Computed values

According to HSE, CaPbHf2O6 (Pmm2, orthorhombic) has a computed energy band gap of 4.56 eV.

According to SevenNet-l3i5 (machine-learned potential), a neutral Si-site vacancy in TaTiSi2 (Cmmm, orthorhombic) (32-atom supercell, elemental reference states) (remark: doubtful: it relaxed to a cell whose proportions differ from the given one's by over 8%) has an energy of formation of 0.49 eV.